* Tb4N2Se3 [C2/m]: r2SCAN electron polaron mass 1.2 m_e
* HfZr2NiIr2Ga3 [Amm2]: r2SCAN field gradient Vzz (Hf) 17.8 ×10²¹ V/m², field gradient's asymmetry (Hf) 0.32, quadrupole coupling size (Hf) 1452 MHz, highest NQR line (Hf) 308 MHz
* BaAsS2 [P21/c]: HSE06 with spin–orbit coupling undoped conductivity over relaxation time (best conducting, 900 K) 0.00010 ×10¹⁸ per Ω m s, undoped conductivity over relaxation time (second, 900 K) 4.8e-05 ×10¹⁸ per Ω m s, undoped conductivity over relaxation time (third, 900 K) 2e-05 ×10¹⁸ per Ω m s
* HgNbBr6 [C2/m]: r²SCAN+rVV10 shifted to the HSE06 gap direct absorption at 589 nm 17 per μm
* Co3Rh5 [Cmmm]: r²SCAN with spin–orbit coupling magnetic anisotropy constant 0.74 MJ/m³, magnetic anisotropy energy 0.16 meV per magnetic atom, magnetic anisotropy field 1.7 T, magnetic hardness parameter 0.88, bound on the energy product 239 kJ/m³
* KOsOF4 [C2/m]: r2SCAN quadrupole coupling size (Os) 722 MHz, highest NQR line (Os) 366 MHz
* MgSO4·H2O [C2/c], absolute temperature 300 K: r2SCAN lattice thermal conductivity within one 100 nm grain (a) 5.2 W/(m K), lattice thermal conductivity within one 100 nm grain (b) 4.6 W/(m K), lattice thermal conductivity within one 100 nm grain (c) 4.0 W/(m K)
* BaCo2AsP [I4mm]: r²SCAN with spin–orbit coupling magnetic anisotropy constant -0.25 MJ/m³, magnetic anisotropy energy -0.073 meV per magnetic atom
* monoclinic Al2O3 (100)/orthorhombic Zn2SnO4 (011) [spinel (111)] junction: r²SCAN+rVV10 work of separation 1.47 J/m², shortest distance across 1.87 Å, interface dipole 0.41 eV
* Ga3AsTeSe2 [Cm]: r²SCAN+rVV10 rms displacement at 298 K (Ga, a) 0.104 Å, rms displacement at 298 K (Ga, b) 0.106 Å, rms displacement at 298 K (Ga, c) 0.104 Å, rms displacement at 298 K (As, a) 0.093 Å, rms displacement at 298 K (As, b) 0.096 Å, rms displacement at 298 K (As, c) 0.093 Å
* LaFeIrGe2 [I-4m2]: r²SCAN with spin–orbit coupling magnetic anisotropy constant 3.56 MJ/m³, magnetic anisotropy energy 2.1 meV per magnetic atom
* YMnRuP2 [I-4m2]: r²SCAN with spin–orbit coupling magnetic anisotropy constant 0.82 MJ/m³, magnetic anisotropy energy 0.39 meV per magnetic atom
* Cu2IrO5 [C2/c]: r2SCAN field gradient Vzz (Ir) -16.8 ×10²¹ V/m², field gradient's asymmetry (Ir) 0.46
* Mn4Rh5Zn [P4/mmm]: r²SCAN with spin–orbit coupling magnetic anisotropy constant 0.073 MJ/m³, magnetic anisotropy energy 0.016 meV per magnetic atom
* gamma-In2Se3 [P61]: HSE06 with spin–orbit coupling undoped Seebeck coefficient with scattering by density of states (900 K) -1020 μV/K
* Sc3Hf2In3 [Immm]: r2SCAN field gradient Vzz (Hf) -13.7 ×10²¹ V/m², field gradient's asymmetry (Hf) 0.81, quadrupole coupling size (Hf) 1119 MHz, highest NQR line (Hf) 223 MHz
* Ba2PdCu3Ge4 [P-4m2]: r2SCAN elastic constant (C44) 34.5 GPa
* YMgFe [C2/m]: r²SCAN with spin–orbit coupling magnetic anisotropy constant 0.071 MJ/m³, magnetic anisotropy energy 0.030 meV per magnetic atom, magnetic anisotropy field 0.52 T, magnetic hardness parameter 0.88, bound on the energy product 23 kJ/m³
* Ti3Pt4Sb4 [I-42m]: HSE06 with spin–orbit coupling undoped Seebeck coefficient with scattering by density of states (600 K) -251 μV/K, undoped Seebeck coefficient with scattering by density of states (900 K) -107 μV/K
* Ba3Mg2Sb4 [C2/m], hole-type charge carriers: HSE06 with spin–orbit coupling highest power factor over relaxation time (900 K) 8.4 ×10¹⁰ W/(m K² s)
* AuAlS2 [C2/c], 197Au Mössbauer spectrum: r2SCAN quadrupole splitting (Au) -4.30 mm/s, field gradient Vzz (Au) -40.2 ×10²¹ V/m², field gradient's asymmetry (Au) 0.20
* ScAu2Zn2Ga2 [R-3m]: r2SCAN quadrupole coupling size (Au) 120 MHz, highest NQR line (Au) 60.2 MHz
* LiTl3Np2S6 [C2/m]: r²SCAN+rVV10 electrons per atom (filled shells, Tl 6s) 1.9, band centre from the valence band top (filled shells, Tl 6s) -4.11 eV, electrons per atom (filled shells, Tl 6p) 0.9, electrons per atom (filled shells, Np 6d) 2.3, electrons per atom (filled shells, Np 5f) 3.9, band centre from the valence band top (filled shells, Np 5f) -0.76 eV
* K5AuAs2 [P63/mmc], hole-type charge carriers: HSE06 with spin–orbit coupling highest power factor over relaxation time (300 K) 17 ×10¹⁰ W/(m K² s), highest power factor over relaxation time (600 K) 19 ×10¹⁰ W/(m K² s), highest power factor over relaxation time (900 K) 19 ×10¹⁰ W/(m K² s)